compound & method & remark & (1+/0) level relative to the valence band maximum [eV] & (1+/0) level's depth below the conduction band minimum [eV] & vacuum-aligned ε(+1/0) [eV] & (0/1−) level relative to the valence band maximum [eV] & (0/1−) level's depth below the conduction band minimum [eV] & vacuum-aligned ε(0/-1) [eV] \\
\hline
GaSe (monolayer, free-standing), defect: V_Se & HSE06 & such values missed their lab check & 0.41 & 2.44 & -5.90 & 2.22 & 0.62 & -4.09 \\